Simulation summary

Formula  Symmetry  Case  Method  Remark  Result
Cr2Ti3C2N3  I4mm  on the lattice of Zr3Cr2C2N3  hybrid DFT (HSE06)  -  largest atomic spin magnetic moment 3.011 μB
Mn2Cl2BrI  Cm  spins up-up-down  B3PW91  -  largest atomic spin magnetic moment 4.555 μB; ΔE vs. the calculation with initially parallel spins -1.347 meV per Mn atom
lithium manganese oxide Li14Mn2O9  P-3  +2% biaxial strain in the (0001) plane  PBEsol+U  -  largest atomic spin magnetic moment 4.468 μB
rubidium copper manganese telluride RbCuMnTe2  I-4m2  +1.2% uniaxial strain along [001]  DFT (LDA)  -  largest atomic spin magnetic moment 4.008 μB
rubidium molybdenum sulfide Rb4MoS4  P-43m  -  rSCAN  -  largest atomic spin magnetic moment 1.180 μB
U-Fe-Ga compound UFeGa5  P4/mmm  -  hybrid DFT (HSE06)  -  largest atomic spin magnetic moment 2.055 μB
FeOBr  P2/c  -  r2SCAN+rVV10  -  largest atomic spin magnetic moment 3.839 μB
LaCrC2  Amm2  spins 120° spiral  AM05  -  largest atomic spin magnetic moment 0.621 μB
strontium calcium nickel fluoride SrCaNi4F12  C2/m  +2% biaxial strain in the (001) plane  DFT (r2SCAN)  -  largest atomic spin magnetic moment 1.757 μB; strain energy per atom 2.683 meV/atom; average in-plane stress (tensile positive) 1.875 GPa
MnCs2F2I4  I4/mmm  -  hybrid DFT (HSE06)  -  largest atomic spin magnetic moment 3.515 μB
sodium holmium oxide NaHoO2  C2/m  P2/m order with 50% unlike pairs  DFT (r2SCAN)  -  largest atomic spin magnetic moment 3.934 μB; energy relative to the R-3m ordering 0.000 meV/atom
potassium sodium manganese hydride KNaMnH6  F-43m  -  N12-SX  -  largest atomic spin magnetic moment 2.914 μB
Sr2UCu2S5  C2/m  +4.5% shear strain between [001] and [010]  PBEsol+SOC  -  largest atomic spin magnetic moment 1.613 μB; largest absolute orbital contribution to an atom's magnetic moment 1.979 μB
rubidium barium iridium oxide Rb2BaIrO4  P-4m2  -  hybrid DFT (HSE06)  -  largest atomic spin magnetic moment 1.738 μB
copper rhodium fluoride CuRhF6  P-3  -  BEEF-vdW  doubtful  largest atomic spin magnetic moment 0.832 μB
NiAlCl6  C2/m  +4.5% biaxial strain in the (100) plane  hybrid DFT (HSE06)  -  largest atomic spin magnetic moment 1.071 μB